HSE06 (partly with r2SCAN force constants) + T-matrix and Boltzmann transport run on 4H-carborundum, Nb on the Si site, orientation-averaged, quasicubic silicon position in the 4H lattice, net charge -1, 2 unpaired e⁻, defect conc. 1 x 10^20 cm^-3, free-carrier scattering not included (remark: the same calculation in r2SCAN missed its lab check on dopants that give free carriers; the defect's scattering is probably a little low; leaves out scattering by the defect's spin or reorientation; rough, as its electronic state depends on the k-points) finished: lattice thermal conductivity at 300 K with a boundary scattering length of 20 nm = 25.5 W/m·K, lattice thermal conductivity at 300 K with a boundary scattering length of 100 nm = 52.9 W/m·K, lattice thermal conductivity at 300 K with a boundary scattering length of 1000 nm = 84.7 W/m·K